Calculated properties

A-La2O3, vanadium substitutional on La, net magnetization 1 μB (q = +1), 2 μB (q = 0) / DFT-r2SCAN (remark: this method missed its lab check) / donor level (+1/0) above Ev: 2.57 eV / donor level (+1/0) below Ec: 1.65 eV
gas-phase dissociation NbCl4(NHtBu) → NbCl4 + NHtBu / B2GP-PLYP-D3(BJ)//ωB97X-D3(BJ) (remark: not checked against measurements) / bond dissociation energy at 0 K: 2.89 eV
reaction H2* → 2 H* on Al/Ir-terminated IrAl(110) precovered with 8.8 Cl per nm², periodic surface cell of 1.02 square nanometres / harmonic transition-state theory on optB88-vdW//rev-vdW-DF2 (remark: the same calculation in rev-vdW-DF2 missed its lab check on clean surfaces' barriers; the barrier may be too low, as DFT didn't follow the whole path) / decadic logarithm of the forward rate coefficient in s⁻¹ at 200 °C: -9.0 / decadic logarithm of the forward rate coefficient in s⁻¹ at 300 °C: -5.8 / decadic logarithm of the forward rate coefficient in s⁻¹ at 400 °C: -3.6 / decadic logarithm of the reactive sticking coefficient at 300 °C in the absence of blocking by the layer: -17.2
metathesis reaction TaBr5 + BCl3 → TaBr4Cl + BBrCl2 in the gas phase / r²SCAN-D4//ωB97X-D3(BJ) (remark: not checked against measurements) / enthalpy of the singlet transition state for step 1 of 2 relative to the separated reactants at 298 K: 7.5 kJ mol⁻¹
O-site Cl dopant in amorphous InGaZnO (In/Ga/Zn = 1/1/2), substituting an O whose pristine bonds were In 2.04 Å, Zn 2.07 Å, Zn 2.10 Å, In 2.17 Å, EF = E_CBM, chemical potentials from ½Cl2 and ½O2 / HISS (remark: a learned potential made the glass; not checked against measurements; one site in one model; includes a lasting rearrangement of the glass) / ΔEf (charge +1): 0.87 eV
ordered Hf0.5Zr0.5O2 (space group Pc, #7), defect pair of a Ta substitutional on Hf and H at an interstitial site, polar orthorhombic phase, Hf and Zr in alternate (001) planes, charge -1, spin 1/2, about C1 symmetry, nucleus: Hf with 7 O at 2.09 to 2.33 Å and 1 H at 2.44 Å, 3.43 Å from the atom with the most spin / PBEsol on HSE06 geometries / atomic spin population (Voronoi partitioning): 0.043 electrons
V2AlC (space group P63/mmc), MAX-phase structure, in tension along [0001], other stresses relaxed / DFT-r2SCAN / stored elastic energy at 1% elongation: 1.1 meV atom⁻¹ / stored elastic energy at 2.5% elongation: 6.7 meV atom⁻¹ / stored elastic energy at 5% elongation: 26.1 meV atom⁻¹ / stored elastic energy at 7.5% elongation: 57.1 meV atom⁻¹ / stored elastic energy at 10% elongation: 98.1 meV atom⁻¹ / stored elastic energy at 12.5% elongation: 147.2 meV atom⁻¹
gaseous C24H43O5Sb (SMILES CC[O][Sb]12([O]C(C(C)(C)C)=CC(C(C)(C)C)=[O+]1)[O]C(C(C)(C)C)=C[C-](C(C)(C)C)[O]2), from the crystalline phase in C2/c with Z_prim = 4, one ordered configuration of the disordered structure / rev-vdW-DF2 / molecular dipole moment: 2.00 D / mean bond length ⟨d(Sb–O)⟩: 2.194 Å
Zr_Ir in a-Ir45Ta55, averaged over sites / DFT-r2SCAN (remark: a learned potential made the glass) / Bader charge on the Zr atom: 1.36 e / volume assigned to zirconium by Bader partitioning of the charge density: 12.9 Å³ / m_Zr: 0 μB / nearest-neighbor distance of Zr: 2.61 Å
non-crystalline In–Ga–Zn oxide with [In]:[Ga]:[Zn] = 2:3:1, In atom (bonded to 5 O; 3.98 Å from the defect) at an O vacancy holding two H (charge +2; as one H on metal and a hydroxyl; the missing O was bonded to 1 In and 2 Ga; nearest metals Ga at 1.8 Å, In at 2.2 Å, Ga at 2.5 Å, Ga at 3.4 Å and Ga at 3.8 Å) / LAK on r²SCAN geometries (remark: such values missed their lab check, which had only other elements; a learned potential made the glass) / QCC C_Q for In-115: 209 MHz
CH3CH2O* on Mo(110) at an EtCp precoverage of 2.3 nm⁻², periodic surface cell of 1.75 square nanometres / optB88-vdW//rev-vdW-DF2 (remark: the same calculation in rev-vdW-DF2 missed its lab check on clean surfaces; the clean surface's cell may differ in width) / weakening of adsorption relative to the clean surface (positive if weaker): 0.18 eV
monoclinic Ga2O3, C substitutional on O, charge -1, spin 1/2, on the O site with 3 Ga at a mean 1.87 Å, about Cs symmetry, nucleus: O with 3 Ga at 1.84 to 1.96 Å, 2.99 Å from the atom with the most spin / DFT-HSE06 / a_iso(¹⁷O): -14.0 MHz / ¹⁷O anisotropic hfi parameter (A∥ − a)/2: -4.25 MHz / ¹⁷O NQCC: 6.71 MHz / asymmetry parameter of the electric-field-gradient (EFG) tensor: 0.05 / atomic spin population (Voronoi partitioning): 0.031 electrons / local s-channel spin population (PAW-sphere projection): 0.002 electrons
InGaZnO4 (space group P2/m, #10), defect pair of a Si substitutional on Ga and an In monovacancy, cation-ordered model, 6-fold O-coordinated In site, mean neighbour distance 2.19 Å, spin moment 1 μB at charge -1 and 0 μB at charge -2 / HISS + one-dimensional multiphonon theory with HSE06 coupling (remark: from an extrapolated curve; near or past the s-wave limit, so it only shows fast capture; such values missed their lab check badly, and real capture can be far faster) / direct NMP hole capture cross section, 300 K, charge state -2: 3.8e-14 cm²
protonolysis reaction Ti(CH3)Cl3(g) + N2H4(g) → Ti(NH2NH)Cl3(g) + CH4(g) / ωB97M-V//ωB97X-D3(BJ) (remark: this method missed its lab check on transition metals' reaction enthalpies) / reaction enthalpy ΔHr (298 K): -151.7 kJ mol⁻¹ / ΔG of reaction at 100 °C and 1 bar: -141.7 kJ mol⁻¹ / ΔG of reaction at 200 °C and 1 bar: -138.9 kJ mol⁻¹ / ΔG of reaction at 300 °C and 1 bar: -136.1 kJ mol⁻¹ / ΔG of reaction at 400 °C and 1 bar: -133.2 kJ mol⁻¹
neutral aqueous hydrolysis of SiF3–NHCH3 (a cluster mimicking SiCN) at the Si–N bond, extra explicit H2O: 3, medium: pure water, mechanism: associative / DLPNO-CCSD(T)/CBS//B3LYP-D4 plus ωB97M-V/SMD solvation (remark: this method missed its lab check) / ΔG(separated reactants → reactant complex) at 25 °C: 26.4 kJ mol⁻¹ / G(first intermediate, adduct) − G(separated reactants) at 25 °C: 15.6 kJ mol⁻¹ / second-intermediate free energy referenced to the free reactants (adduct, 25 °C): 28.1 kJ mol⁻¹ / Gibbs energy of the third reaction intermediate (adduct) minus the summed Gibbs energies of the individual reactants at 25 °C: -54.0 kJ mol⁻¹ / relative Gibbs energy of TS4 (Si-N bond breaking, 25 °C, separated reactants set to zero): -5.1 kJ mol⁻¹ / ΔG of the product complex vs. separated reactants (25 °C): -89.9 kJ mol⁻¹
additional lanthanum atom in the amorphous WO3 matrix, EF at midgap / PBEsol on r²SCAN geometries (remark: not checked against measurements; a learned potential made the glass) / lowest-energy charge state: 3 e